Simulation summary

With DFT-PBEsol, we obtain for a neutral Co vacancy (next to 5 Co and 6 Si) in Co3Si2 [P-6m2] (30-atom cell) an electronic DOS in a window of about ±0.4 eV centered on the Fermi energy of 0.998 states/eV per atom, a spin polarisation near the Fermi level of -25.40 %, a net spin magnetic moment per cell of 7.179 Bohr magnetons and a largest on-site spin moment of 0.680 Bohr magnetons. Calculations on the neutral Zr_{Nb} defect in rhombohedral Zr₃NbC₂N₂ [R3̄m, No. 166] (32-atom cell) with optB86b-vdW yield an electronic DOS in a window of about ±0.4 eV centered on the Fermi energy of 0.313 states/eV per atom.